DFT results

DFT-r2SCAN gives Cu_Te in tellurium (P3₁21, no. 152) (1 of 27 replaced) a substitutional energy of 1.01 eV.
DFT (LDA) predicts that a Mg₅CdS₆(010) slab (C2/m, no. 12) (film 11.1 angstroms in thickness) has an ionisation energy of 5.21 eV.
SevenNet-0 (machine-learned potential) gives a TaPtNiCu(100) slab (I4̄m2, no. 119) (film 5.7 angstroms in thickness) a surface energy σ of 1.70 J m-2.
DFT-r2SCAN gives neutral V_Ca (site 1 of 3) in Ca₅CoO₆ (C2/m, no. 12) (supercell of 36 atoms) a net spin magnetic moment per cell of 11 Bohr magnetons and a largest atomic spin magnetic moment of 2.927 Bohr magnetons.
DFT-r2SCAN predicts that Ag₃TeS₃F (R3m, no. 160) has an a of 7.576 Å, a length of lattice vector c of 11.42 Å, a volumetric mass density of 4.970 g/cc, an average nearest-neighbor distance of 2.359 Å and a mean interatomic distance between sulfur and its 4 nearest neighbouring atoms of 2.481 Å.
DFT-HSE06 gives TiV₅W₆ (Immm, no. 71) a density of states within about 0.4 eV of the Fermi energy of 0.803 states/eV per atom.
DFT-r2SCAN gives LaPdPb (P31m) an a of 7.857 Å and a length of lattice vector c of 4.215 Å.
DD-PBE0 predicts that neutral V_Ga (site 2 of 2) in Ga₂B₃N₅ (Cm, no. 8) (supercell of 30 atoms) has a theoretical widest DOS gap near the Fermi level EF of 2.287 eV, a theoretical HOMO-LUMO gap of 1.302 eV, a net spin magnetic moment per cell of 2.997 Bohr magnetons and a largest atomic spin magnetic moment of 0.520 Bohr magnetons.
DFT-PBEsol predicts that neutral V_Ru in Y₂RuPt₃Ga₄ (P4̄m2, no. 115) (40-atom supercell, referenced to the pure elements) has a defect formation energy of 0.28 eV.
DFT-PBEsol gives O_Br in a sheet of RhTeBr (1 of 12 replaced) an electron affinity χ of 4.84 eV.
DFT-HSE06 predicts that the (110) surface of WSnS3Se (Imm2) (10.2 Å film) has a density of states within about 0.2 eV of the Fermi energy of 0.180 states/eV per atom.
DFT-PBEsol predicts that O substituting for N (6-fold site) in LiBa2Fe2N3 (C2/c) (1 in 12) has a density of states within about 0.4 eV of the Fermi energy of 0.493 states/eV per atom, a net spin magnetic moment per cell of 0.004 Bohr magnetons and a largest atomic spin magnetic moment of 1.600 Bohr magnetons.
DFT-PBEsol gives a LaYAgAl(110) slab (F4̄3m, no. 216) (film 5.2 angstroms in thickness) (remark: doubtful) a density of states within about 0.2 eV of the Fermi energy of 1.324 states/eV per atom.
HISS predicts that a ZrTi₂VN₄(112̄0) slab (R3̄m, no. 166) (film 6.0 angstroms in thickness) (remark: doubtful: it includes the strain energy of another functional's geometry) has a surface energy σ of 2.70 J m-2.
HSEsol predicts that the (100) surface of Ca2MgPt2 (Immm) (4.3 Å film) has a theoretical band gap Eg of 0.00 eV.
DFT-r2SCAN gives In_Zn in La₂Rh₃Zn (R3̄m, no. 166) (1 of 4 replaced) a density of states within about 0.4 eV of the Fermi energy of 0.454 states/eV per atom.
HISS predicts that the (010) surface of Ti3C (Immm) (12.5 Å film) has an electron work function of 3.43 eV.
PBEsol+DMFT gives Li substituting for Zn in Ca3ZnMnO6 (R-3c) (1 in 4) (remark: not the ground state) a long-time d-shell moment in the paramagnet (maximum over sites) of 2.858 Bohr magnetons and a maximum instantaneous local moment of a d shell of 3.088 Bohr magnetons.
DFT-PBEsol predicts that neutral V_Br (3-fold site) in SrClBr (Pm, no. 6) (supercell of 24 atoms) has a net spin magnetic moment per cell of 1 Bohr magnetons and a largest atomic spin magnetic moment of 0.038 Bohr magnetons.
DFT-HSE06 predicts that the (001) surface of Ca2RhN2 (I4/mmm) (6.1 Å film) (remark: doubtful: it includes the strain energy of another functional's geometry) has a surface energy σ of 0.83 J m-2.
DFT-r2SCAN gives Nb₄NiAs (P4/mcc, no. 124) a density of states within about 0.4 eV of the Fermi energy of 0.810 states/eV per atom.
HISS gives a MgVRu₂(110) slab (P4/mmm, no. 123) (film 4.2 angstroms in thickness) (remark: doubtful: it includes the strain energy of another functional's geometry) a surface energy σ of 2.58 J m-2.
GLLB-SC gives MgP₂ (Pna2₁, no. 33) a conduction-band effective mass of 0.52 m_e.
DFT (LDA) gives the (001) surface of W2Mo (Cmcm) (11.1 Å film) (remark: doubtful) a density of states within about 0.2 eV of the Fermi energy of 0.724 states/eV per atom.
PET-OMat-S (machine-learned potential) gives CrRh₈ (I4/mmm, no. 139) a compression modulus of 230 GPa.
DFT-HSE06 predicts that a (100) film of Au₈Ag₃ (approx. thickness: 13 Å, orientation: {510} (parent cubic basis), substitution: Pt for outermost Au) has a theoretical band gap Eg of 0.00 eV.
MACE-MPA-0 (machine-learned potential) gives Hf7ZrC2N2 (C2) a S-wave velocity of the polycrystalline material of 2.691 km s⁻¹ and a Debye characteristic temperature from elastic data of 354.0 K.
optB88-vdW gives YCo₂Ga₂ (I4/mmm, no. 139) a density of states within about 0.4 eV of the Fermi energy of 0.688 states/eV per atom.
r2SCAN-L gives a neutral W vacancy (site 2 of 2) in Ta3W2N5 (Amm2) (50-atom cell, from the pure elements) (remark: doubtful: it includes the strain energy of another functional's geometry) a defect formation energy of -2.35 eV.
DFT-r2SCAN gives a sheet of SnPt₂S₂Se₄ (C2/m, no. 12) (1 layer thick) an ionisation energy of 6.19 eV.
DFT-r2SCAN gives Ta_Ge in rutile germanium dioxide (1 of 8 replaced) a net spin magnetic moment per cell of 0.969 Bohr magnetons.
SG4 gives a Ba₄PtAg₂(110) slab (C2/m, no. 12) (film 4.5 angstroms in thickness) a theoretical band gap Eg of 0.00 eV.